First-principles data

CuZn2AlSe4 in I-42m by r2SCANh -> electronic dielectric constant 6.24, frequency of the softest optical mode at the Brillouin-zone center 69 cm-1, highest zone-centre phonon wavenumber with the longitudinal-optical (LO) correction 377 cm-1
Na2BaGeTe4 in I-42m by hybrid DFT (HSE06) -> electronic dielectric constant 6.51, frequency of the softest optical mode at the Brillouin-zone center 38 cm-1, highest zone-centre phonon wavenumber with the longitudinal-optical (LO) correction 234 cm-1
Sc2GeTe4 in R-3m by r2SCANh -> electronic dielectric constant 12.32, frequency of the softest optical mode at the Brillouin-zone center 40 cm-1, highest zone-centre phonon wavenumber with the longitudinal-optical (LO) correction 252 cm-1
Ba3Mo2O7 in I4/mmm by HSE06, on the structure from r2SCAN+U -> electronic dielectric constant 5.90
GaAlSb2 in P-4m2 by DFT (r2SCAN) -> electronic dielectric constant 12.37
Ti2SiO6 in P-31m by B3LYP -> electronic dielectric constant 5.53, frequency of the softest optical mode at the Brillouin-zone center -137 cm-1, highest zone-centre phonon wavenumber with the longitudinal-optical (LO) correction 815 cm-1
perovskite LuGaO3 in Pnma by r2SCANh -> electronic dielectric constant 4.03, frequency of the softest optical mode at the Brillouin-zone center 80 cm-1, highest zone-centre phonon wavenumber with the longitudinal-optical (LO) correction 690 cm-1
Al2GeO5 in Cmcm by r2SCANh -> electronic dielectric constant 3.09, frequency of the softest optical mode at the Brillouin-zone center 164 cm-1, highest zone-centre phonon wavenumber with the longitudinal-optical (LO) correction 968 cm-1
Cu3TiO4 in P2/m by HSE06, on the structure from r2SCAN+U -> electronic dielectric constant 5.86
beta-Li3PO4 in Pmn21 by DFT (r2SCAN) -> electronic dielectric constant 2.44, frequency of the softest optical mode at the Brillouin-zone center 163 cm-1, highest zone-centre phonon wavenumber with the longitudinal-optical (LO) correction 1141 cm-1, average frequency of the IR-active modes 458 cm-1
V3MoO6 in R3 by HSE06, on the structure from r2SCAN+U -> electronic dielectric constant 6.54
BiAl(BO3)2 in R-3 by DFT (r2SCAN) -> electronic dielectric constant 3.91, frequency of the softest optical mode at the Brillouin-zone center 120 cm-1, highest zone-centre phonon wavenumber with the longitudinal-optical (LO) correction 1387 cm-1